First-principles data

CaSc2O4 in #63, iron replacing scandium | r2SCAN with HSE06 band edges | transition level above valence band (+2/+1): 0.96 eV
As2TeSe2 in #12 | r2SCAN + spin-orbit coupling (remark: The undoped crystal's own electrons and holes change the coefficient by 10 μV/K or more up to 10¹⁸ per cm³ at 600 K and up to 10¹⁹ at 900 K, and the second set's often at heavier doping and lower temperature too. Those values, of which some even have their sign reversed, hang on the gap, and on giving electrons and holes the same relaxation time. r2SCAN usually makes a gap too narrow. HSE06 gives these bands a gap of 0.91 eV) | undoped conductivity over relaxation time (best conducting, 300 K): 1.2e-05 ×10¹⁸ per Ω m s | undoped conductivity over relaxation time (second, 300 K): 8.3e-06 ×10¹⁸ per Ω m s
ErPtGa in #62 | r2SCAN | field gradient Vzz (Pt): 29.7 ×10²¹ V/m² | field gradient's asymmetry (Pt): 0.34
Ta2IrB2 in Immm, 193Ir Mössbauer spectrum | r2SCAN | quadrupole splitting (Ir): 1.34 mm/s | field gradient Vzz (Ir): 8.29 ×10²¹ V/m² | field gradient's asymmetry (Ir): 0.56
Tl2CdGeTe4 in #121 | r2SCAN+rVV10 | rms displacement along one axis at 0 K (Tl): 0.051 Å | rms displacement along one axis at 0 K (Cd): 0.050 Å | rms displacement along one axis at 0 K (Ge): 0.045 Å | rms displacement along one axis at 0 K (Te): 0.044 Å
Hf2Fe7 in #12 | r2SCAN | bulk modulus: 150 GPa
Cd2Sn2Sb3As in #5 | r2SCAN+rVV10 | rms displacement along one axis at 298 K (Cd): 0.148 Å | rms displacement along one axis at 298 K (Sn): 0.118 Å | rms displacement along one axis at 298 K (Sb): 0.122 Å | rms displacement along one axis at 298 K (As): 0.119 Å
Zr3NiIr2Zn3 in P-62m, 193Ir Mössbauer spectrum | r2SCAN | quadrupole splitting (Ir): 4.48 mm/s | field gradient Vzz (Ir): 29.1 ×10²¹ V/m² | field gradient's asymmetry (Ir): 0.00
Mn2N in #63 | r2SCAN | resistivity times mean free path along worst axis: 146 ×10⁻¹⁶ Ω m²
ErPN2 in #11 | r2SCAN shifted to the HSE06 gap (remark: 4f levels left out) | direct absorption at 589 nm: 7.9 per μm
orthorhombic yttrium borate (100) on a stannite silver zinc tin sulfide (103) substrate | r2SCAN+rVV10 | work of separation: 0.94 J/m² | interface dipole: -1.13 eV
Sc4PtC2 in #63 | r2SCAN | field gradient Vzz (Pt): 9.06 ×10²¹ V/m² | field gradient's asymmetry (Pt): 0.62